Computed values

crystal, symmetry, case, theory, result
hexagonal KSc₁₂Te₁₅, "P6̄2m, no. 189", -, r²SCAN+rVV10, density 4.98 g cm⁻³; formation energy ΔEcp relative to the most competing phases 41 meV atom⁻¹; cohesive energy 4.58 eV/atom; N(EF) 0.31 per eV per atom
monoclinic Ag₂CdGeTeSe₃, "Cm, no. 8", -, HSE06, Nv*K* for holes (HSE06) 1.3; HSE06 hole effective mass along the lightest direction 0.19 mₑ; mh* in the heaviest direction (HSE06) 2.76 mₑ; smallest HSE06 direct gap between the top two valence bands near the band edge 0.16 eV; assured Nv*K* for holes (HSE06) 1.3; assured DOS mass md* for holes from HSE06 0.52 mₑ
triclinic U₂B₂O₈(SeO₃), "P1̄, no. 2", (100) facet, r²SCAN+D4, specific surface energy 0.14 J m-2
orthorhombic ordered SiSe₀.₅S₁.₅, "Cccm, no. 66", -, HSE06, calculated lowest direct bandgap 3.18 eV; calculated Eg^SOC 3.15 eV
orthorhombic SnTeO₄F₂, "Pbcn, no. 60", -, HSE06, calculated band gap 3.45 eV
triclinic Ta₂WMo₂O₁₄, "P1, no. 1", -, r²SCAN+rVV10, bulk modulus B0 33 GPa
PbSnTe2, P21/m, -, r²SCAN+rVV10, average surface energy of the equilibrium crystal shape 0.33 J m-2; Wulff area ratio A_{hkl}/A_total for the dominant form 29 %; equilibrium crystal shape (ECS) flatness 1.43; elongation of the equilibrium crystal shape 1.03; ECS sphericity 0.91; E_f of a 5 nm nanoparticle -0.261 eV/atom
trigonal Cu₂NiHfTe₈, "P3̄m1, no. 164", -, r²SCAN+rVV10, mean atomic volume 25.1 Å³ per atom